Simulation summary

Formula, Symmetry, Method, Result
TiPd15Sn4, P4/mmm, r2SCAN, resistivity times mean free path along worst axis 69.9 ×10⁻¹⁶ Ω m²
rhombohedral YMg2Ag2Sn2, #166, r2SCAN, colour CIELAB (L*) 77; colour CIELAB (a*) 2; colour CIELAB (b*) -2; colour CIELAB (C*) 3
orthorhombic Y3Ru2Al9, #71, r2SCAN, permittivity at 633 nm (ε1) 3.3; permittivity at 633 nm (ε2) 21
tetragonal Mg6PdAu, #139, r2SCAN, nearest neighbours (Mg–Au) 2.78 Å; nearest neighbours (Mg–Pd) 2.78 Å; nearest neighbours (Mg–Mg) 2.96 Å
orthorhombic RbLiUSe3, #63, r2SCAN+rVV10, net moment 0.00 μB/atom
tetragonal ordered Pd7Ga0.5Al0.5, #123, r2SCAN, interband ε2 (3 eV) 10; interband ε2 (5 eV) 5.2
monoclinic LaRhGeSi, #11, r2SCAN, interband ε2 (0.5 eV) 53; interband ε2 (0.75 eV) 30; interband ε2 (1 eV) 24; interband ε2 (1.25 eV) 20; interband ε2 (1.5 eV) 21; interband ε2 (2 eV) 16
orthorhombic GeAs2 (germanium diarsenide), #55, r2SCAN+rVV10 shifted to the HSE06 gap, refractive index at long wavelengths 3.58; electronic permittivity 12.8; refractive index at 589 nm 4.22; birefringence at long wavelengths 0.074; birefringence at 589 nm 0.420; onset of direct absorption at 1 per μm 1.47 eV
monoclinic YAgW2O8, #13, r2SCAN, r2SCAN gap without the coupling 2.23 eV
orthorhombic FeRhIr3B3, #47, r2SCAN, states at the Fermi level per eV per atom of its element (Fe 3d) 0.63; states at the Fermi level per eV per atom of its element (Rh 4d) 0.39; states at the Fermi level per eV per atom of its element (Ir 5d) 0.37; states at the Fermi level per eV per atom of its element (B 2p) 0.10
tetragonal RhRuTaO6, #102, r2SCAN, mean Bader charge (Rh) 1.51 e; mean Bader charge (Ru) 1.88 e; mean Bader charge (Ta) 3.02 e; mean Bader charge (O) -1.07 e
orthorhombic Ca2Rh2Cd, #71, r2SCAN, "electrons per atom (filled shells, Rh 4d) 8.9; band centre from the Fermi level (filled shells, Rh 4d) -1.70 eV; electrons per atom (filled shells, Cd 4d) 10; band centre from the Fermi level (filled shells, Cd 4d) -8.75 eV"
monoclinic La3SbTe2, #15, r2SCAN+rVV10, energy of formation -1.77 eV/atom
orthorhombic BaLaMg4Pt2, #38, r2SCAN, resistivity times mean free path along worst axis 34.7 ×10⁻¹⁶ Ω m²
monoclinic CaPbHgO4, #10, HSE06, computed least direct gap 1.69 eV; computed band gap with spin-orbit coupling 1.38 eV; computed least direct gap with spin-orbit coupling 1.68 eV
trigonal Ti3PO2, #164, r2SCAN, bulk modulus 163 GPa